Simulation summary

SevenNet-l3i5 (machine-learned potential) gives PbTaNbO6 (space group Cm) a transverse speed of sound in a polycrystal of 2.425 km/s and an elastic Debye temperature of 324.1 K. SevenNet-0 (machine-learned potential) gives tetragonal Ba<sub>3</sub>SrCu<sub>2</sub>O<sub>4</sub>Se<sub>2</sub> (space group #107) a transverse speed of sound in a polycrystal of 2.221 km/s and an elastic Debye temperature of 270.2 K. SevenNet-l3i5 (machine-learned potential) gives HfTiSnO6 (space group P312) a transverse speed of sound in a polycrystal of 3.670 km/s and an elastic Debye temperature of 535.9 K. PET-OMat-S+D3(BJ) (machine-learned potential) gives orthorhombic CdIn<sub>2</sub>GeSb<sub>2</sub>As<sub>2</sub> (space group #42) a transverse speed of sound in a polycrystal of 1.966 km/s and an elastic Debye temperature of 210.6 K. DFT-PBEsol gives monoclinic YAgS<sub>2</sub> (space group #5) a transverse speed of sound in a polycrystal of 2.317 km/s and an elastic Debye temperature of 279.6 K. DFT (r2SCAN) gives monoclinic ScGaAl<sub>2</sub>N<sub>4</sub> (space group #8) a transverse speed of sound in a polycrystal of 4.638 km/s and an elastic Debye temperature of 680.2 K. MACE-MPA-0 (machine-learned potential) predicts that triclinic LaY<sub>5</sub>Sc<sub>2</sub>O<sub>12</sub> (space group #1) has a transverse speed of sound in a polycrystal of 3.511 km/s and an elastic Debye temperature of 475.7 K. DFT-PBEsol predicts that triclinic HgAl<sub>2</sub>SeTe<sub>3</sub> (space group #1) has a transverse speed of sound in a polycrystal of 1.772 km/s and an elastic Debye temperature of 188.5 K. DFT (r2SCAN) gives tetragonal Fe<sub>3</sub>CoNi<sub>2</sub> (space group #123) a transverse speed of sound in a polycrystal of 1.631 km/s and an elastic Debye temperature of 247.1 K. MACE-MPA-0 (machine-learned potential) gives BaCa3P4As4 (space group Cm) a transverse speed of sound in a polycrystal of 2.227 km/s and an elastic Debye temperature of 258.0 K. HSEsol gives orthorhombic NbRuIrCo (space group #47) a transverse speed of sound in a polycrystal of 3.675 km/s and an elastic Debye temperature of 513.5 K. PET-OMAD-S (machine-learned potential) predicts that monoclinic Ca<sub>6</sub>SeTe<sub>2</sub>S<sub>3</sub> (space group #5) has a transverse speed of sound in a polycrystal of 2.997 km/s and an elastic Debye temperature of 334.8 K. MACE-MPA-0 (machine-learned potential) gives LaBiRuAlO6 (space group R3) a transverse speed of sound in a polycrystal of 2.481 km/s and an elastic Debye temperature of 361.7 K. DFT-PBEsol gives monoclinic Rh<sub>2</sub>As<sub>2</sub>SeS (space group #4) a transverse speed of sound in a polycrystal of 3.478 km/s and an elastic Debye temperature of 450.6 K. MACE-MPA-0 (machine-learned potential) gives orthorhombic TaAl<sub>2</sub>W<sub>6</sub>Ti<sub>3</sub> (space group #44) a transverse speed of sound in a polycrystal of 2.466 km/s and an elastic Debye temperature of 326.4 K. DFT-PBEsol predicts that tetragonal Mn<sub>2</sub>GeTe<sub>4</sub> (space group #121) has a transverse speed of sound in a polycrystal of 1.417 km/s and an elastic Debye temperature of 152.4 K.